Computed values

formula	method	remark	theoretical slab band-gap energy [eV]
amorphous-SiO$_{2}$/mostly crystalline HfO$_{2}$ interface with an oxide layer of Al and Zr in a 75:25 ratio	r²SCAN with HSE06's opening	a learned potential made the glass	5.133
amorphous SiO2/largely crystalline HfO2 with an oxide layer of 75% Ac and 25% Ce	r²SCAN with HSE06's opening	a learned potential made the glass	3.040
amorphous SiO2/largely crystalline HfO2 with an oxide layer of 75% Mg and 25% Y	r²SCAN with HSE06's opening	a learned potential made the glass	4.920
amorphous-SiO$_{2}$/mostly crystalline HfO$_{2}$ interface with an oxide layer of Y and Rb in a 75:25 ratio	r²SCAN with HSE06's opening	a learned potential made the glass	4.774
amorphous SiO2/largely crystalline HfO2 with an oxide layer of 75% Pa and 25% Eu	r²SCAN with HSE06's opening	a learned potential made the glass; 4f levels left out	4.254
amorphous-SiO$_{2}$/mostly crystalline HfO$_{2}$ interface with an oxide layer of Sn and Na in a 75:25 ratio	r²SCAN with HSE06's opening	a learned potential made the glass	3.720
amorphous SiO2/largely crystalline HfO2 with an oxide layer of 75% Ce and 25% Lu	r²SCAN with HSE06's opening	a learned potential made the glass	2.723
amorphous-SiO$_{2}$/mostly crystalline HfO$_{2}$ interface with an oxide layer of Li and Y in a 75:25 ratio	r²SCAN with HSE06's opening	a learned potential made the glass	5.001
amorphous-SiO$_{2}$/mostly crystalline HfO$_{2}$ interface with an oxide layer of V and La in a 75:25 ratio	r²SCAN with HSE06's opening	a learned potential made the glass	3.081
amorphous-SiO$_{2}$/mostly crystalline HfO$_{2}$ interface with an oxide layer of Al and Hg in a 50:50 ratio	r²SCAN with HSE06's opening	a learned potential made the glass	2.969
amorphous-SiO$_{2}$/mostly crystalline HfO$_{2}$ interface with an oxide layer of Ra and Zr in a 50:50 ratio	r²SCAN with HSE06's opening	a learned potential made the glass	4.829
amorphous-SiO$_{2}$/mostly crystalline HfO$_{2}$ interface with an oxide layer of La and Hg in a 75:25 ratio	r²SCAN with HSE06's opening	a learned potential made the glass	3.532
amorphous-SiO$_{2}$/mostly crystalline HfO$_{2}$ interface with an oxide layer of Tl and Al in a 75:25 ratio	r²SCAN with HSE06's opening	a learned potential made the glass	3.914
amorphous-SiO$_{2}$/mostly crystalline HfO$_{2}$ interface with an oxide layer of Ge and Ra in a 50:50 ratio	r²SCAN with HSE06's opening	a learned potential made the glass	4.483
amorphous SiO$_{2}$/largely crystalline HfO$_{2}$ with an oxide layer of 10.9×10¹⁴ cations/cm², of which 50% are Be and 50% are V	r²SCAN with HSE06's opening	a learned potential made the glass; this method failed its lab check	2.968
amorphous SiO$_{2}$/largely crystalline HfO$_{2}$ with an oxide layer of 10.9×10¹⁴ cations/cm², of which 50% are Ag and 50% are Y	r²SCAN with HSE06's opening	a learned potential made the glass; this method failed its lab check	3.244
amorphous-SiO$_{2}$/mostly crystalline HfO$_{2}$ interface with an oxide layer of Ta and Pm in a 75:25 ratio	r²SCAN with HSE06's opening	a learned potential made the glass; 4f levels left out	4.762
amorphous-SiO$_{2}$/mostly crystalline HfO$_{2}$ interface with an oxide layer of Dy and Ra in a 50:50 ratio	r²SCAN with HSE06's opening	a learned potential made the glass; 4f levels left out	4.669
amorphous-SiO$_{2}$/mostly crystalline HfO$_{2}$ interface with an oxide layer of Pb and Sr in a 50:50 ratio	r²SCAN with HSE06's opening	a learned potential made the glass	4.157
amorphous-SiO$_{2}$/mostly crystalline HfO$_{2}$ interface with an oxide layer of Ta and Sr in a 75:25 ratio	r²SCAN with HSE06's opening	a learned potential made the glass	4.748
amorphous-SiO$_{2}$/mostly crystalline HfO$_{2}$ interface with an oxide layer of Ge and Zr in a 75:25 ratio	r²SCAN with HSE06's opening	a learned potential made the glass	4.859
amorphous-SiO$_{2}$/mostly crystalline HfO$_{2}$ interface with an oxide layer of Sr and Ga in a 75:25 ratio	r²SCAN with HSE06's opening	a learned potential made the glass	4.783
amorphous-SiO$_{2}$/mostly crystalline HfO$_{2}$ interface with an oxide layer of Eu and Ga in a 75:25 ratio	r²SCAN with HSE06's opening	a learned potential made the glass; 4f levels left out	4.919
amorphous SiO2/largely crystalline HfO2 with an oxide layer of 75% Ta and 25% Be	r²SCAN with HSE06's opening	a learned potential made the glass	4.743
amorphous-SiO$_{2}$/mostly crystalline HfO$_{2}$ interface with an oxide layer of Dy and Sn in a 75:25 ratio	r²SCAN with HSE06's opening	a learned potential made the glass; 4f levels left out	4.362
amorphous-SiO$_{2}$/mostly crystalline HfO$_{2}$ interface with an oxide layer of C and Dy in a 50:50 ratio	r²SCAN with HSE06's opening	a learned potential made the glass; 4f levels left out	4.979
amorphous-SiO$_{2}$/mostly crystalline HfO$_{2}$ interface with an oxide layer of Ba and V in a 75:25 ratio	r²SCAN with HSE06's opening	a learned potential made the glass	3.510
amorphous-SiO$_{2}$/mostly crystalline HfO$_{2}$ interface with an oxide layer of U and Be in a 75:25 ratio	r²SCAN with HSE06's opening	a learned potential made the glass	2.678
amorphous-SiO$_{2}$/mostly crystalline HfO$_{2}$ interface with an oxide layer of Pr and W in a 50:50 ratio	r²SCAN with HSE06's opening	a learned potential made the glass; 4f levels left out	4.054
amorphous-SiO$_{2}$/mostly crystalline HfO$_{2}$ interface with an oxide layer of Bi and Rb in a 50:50 ratio	r²SCAN with HSE06's opening	a learned potential made the glass	4.129
amorphous-SiO$_{2}$/mostly crystalline HfO$_{2}$ interface with an oxide layer of Ba and Tl in a 50:50 ratio	r²SCAN with HSE06's opening	a learned potential made the glass	3.924
a-SiO$_{2}$/largely crystalline HfO$_{2}$ with a dipole layer of In oxide dosed at 10.9×10¹⁴ cations cm⁻²	r²SCAN with HSE06's opening	a learned potential made the glass; this method failed its lab check	3.546